AlCo$_{2}$Ti (Imm2, No. 44), (100) facet, 9.2 Å film / DFT (PBEsol) (remark: doubtful: a missing or small moment may come from starting with too little spin, or none) / E$_{vac}$ − E$_{F}$: 4.5 eV
BeAg2SnTe4 (I-4) / r2SCAN meta-GGA / harmonic mean of the directional hole effective masses: 0.250 m_e
Ti$_{3}$SiO$_{8}$ (P2/m, No. 10), Al$_\text{Si}$ defect, 1 in 4 / HSE06 hybrid DFT (remark: doubtful: it includes the strain energy of another functional's geometry) / substitution energy: 1.3 eV
AlPtCoTi (I$\bar{4}$m2, No. 119) / r2SCAN meta-GGA (remark: doubtful: the average over energy may be far from the value at the Fermi level itself, and can even change the other way) / electronic DOS in a window of about ±0.4 eV centered on the Fermi energy: 0.521 states/eV per atom